r2SCAN+rVV10//rev-vdW-DF2 predicts that the reaction Ru(EtCp)(dmpd)* + O* → Ru(CH3C(CH)CHC(CH2)CH3)(EtCp)* + OH* on Ru(0001) precovered with 7.5 O per nm² (1.59 nm² cell, dmpd: 2,4-dimethylpentadienyl) (remark: the same calculation in rev-vdW-DF2 missed its lab check on clean surfaces' barriers) has an Ea relative to separately adsorbed reactants of 0.77 eV. RPBE//rev-vdW-DF2 gives adsorbed BF + adsorbed H → adsorbed HF + adsorbed B over Mo(321) (remark: only an estimate, as no saddle converged) an Ea relative to separately adsorbed reactants of 1.73 eV.